1. rhombohedral Hg6 S5 Se1 [R3m, no. 160]: Stillinger-Weber (force field) arithmetic mean of the Voigt and Reuss shear moduli 23.17 GPa, VRH Young's modulus 62.17 GPa, C11 98.33 GPa, C12 51.44 GPa, C13 46.57 GPa, C33 102.7 GPa
2. trigonal Mo1 S6 Ta1 V1 [P3m1, no. 156]: r2SCAN+D3(BJ) (remark: doubtful) arithmetic mean of the Voigt and Reuss shear moduli 35.31 GPa, VRH Young's modulus 87.23 GPa, C11 206.1 GPa, C12 60.88 GPa, C13 10.43 GPa, C33 49.75 GPa